Crystal; Space group; Method; Result
Ce2PoO2; I4/mmm, No. 139; r2SCAN; magnetisation 0.21 T
osmium oxide pentafluoride (OsOF5); Pna2_1, No. 33; r2SCAN+rVV10; magnetisation 0.13 T
calcium nickel tantalum oxide Ca2NiTaO6; P2_1/m, No. 11; r2SCAN+U; "magnetisation 0.10 T; spin polarisation at Fermi level 100 %"
La3PuO4Cl4; Pmm2, No. 25; r2SCAN; magnetisation 0.25 T
lanthanum chromium silicide LaCrSi3; P6_3/mmc, No. 194; r2SCAN; "magnetisation 0.24 T; spin polarisation at Fermi level -8 %"
CsTl2NpBr8; P2/m; r2SCAN+U; "magnetisation 0.047 T; spin polarisation at Fermi level 28 %"
Zr-Ru-Rh-Sn compound ZrRuRhSn; F-43m, No. 216; r2SCAN; "magnetisation 0.17 T; spin polarisation at Fermi level 96 %"
Ba-Ca-Mg compound BaCaMg; I4mm, No. 107; r2SCAN; "magnetisation 0.011 T; spin polarisation at Fermi level -21 %"